Within HSE06, the Sn–O complex (Sn_{Si}–O_{i}) in α-quartz SiO2 (P3221) (charge +2, spin 1, about C1 symmetry, nucleus: O with 1 O at 1.22 Å and 1 Si at 1.92 Å, 1.22 Å from the atom with the most spin) is found to have a principal ¹⁷O hyperfine value (smallest in size) of 23.6 MHz, a principal ¹⁷O hyperfine value (middle in size) of -59.6 MHz, a principal ¹⁷O hyperfine value (largest in size) of -93.5 MHz and a core-polarization part of the isotropic ¹⁷O hyperfine coupling of 53.2 MHz.